DFT results

According to DFT-HSE06, O vacancy in a-InGaZnO4 (mean over 5 sites with 2 In + 1 Ga + 1 Zn around the O site) (remark: a learned potential made the glass; not checked against measurements; the RPA puts such levels lower in energy; some of its traps are shallow in r2SCAN, and may ionise in a larger cell) has a transition level below conduction band (+2/0) of -0.04 eV, a transition level below conduction band (+2/0, after any downhill hop at each charge) of -0.25 eV and a transition level below conduction band (+2/0, with both charges kept at one site) of 0.20 eV.